At the PBE level, Ga3PAsSb in Cm shows an average distance from the Ga site to its 4 nearest neighbors of 2.523 angstrom.

According to PBEsol, Al2 As2 Ga1 P1 in Cm, #8 has an average distance from the Ga site to its 4 nearest neighbors of 2.427 angstrom.

At the r2SCAN level, As3 Ga7 Sb4 in Cm, #8 shows an average distance from the Ga site to its 4 nearest neighbors of 2.572 angstrom.

At the PBEsol level, ScGaAl4N6 in Cm shows an average distance from the Ga site to its 4 nearest neighbors of 1.971 angstrom.

At the PBEsol level, Sc3YGa2N6 in Cm shows an average distance from the Ga site to its 4 nearest neighbors of 2.004 angstrom.

At the r2SCAN level, Ga4 Mg3 N8 Zn3 in C2, #5 shows an average distance from the Ga site to its 4 nearest neighbors of 1.978 angstrom.

According to PBE, As2 Ga3 Sb1 in Pm, #6 has an average distance from the Ga site to its 4 nearest neighbors of 2.560 angstrom.

At the PBE level, Al2 Ga1 N3 in Cm, #8 shows an average distance from the Ga site to its 4 nearest neighbors of 1.962 angstrom.

At the r2SCAN level, Ga2AlBN4 in Pm shows an average distance from the Ga site to its 4 nearest neighbors of 1.934 angstrom.

According to PBE, ordered Ga0.5Al0.5N in Cm, #8 has an average distance from the Ga site to its 4 nearest neighbors of 1.964 angstrom.

At the PBE level, As2 Ga4 P1 Sb1 in Pm, #6 shows an average distance from the Ga site to its 4 nearest neighbors of 2.516 angstrom.

According to PBEsol, Ga1 O3 Sc1 in C2/c, #15 has an average distance from the Ga site to its 4 nearest neighbors of 1.889 angstrom.

At the PBEsol level, Al1 Ga2 P3 in Cc, #9 shows an average distance from the Ga site to its 4 nearest neighbors of 2.357 angstrom.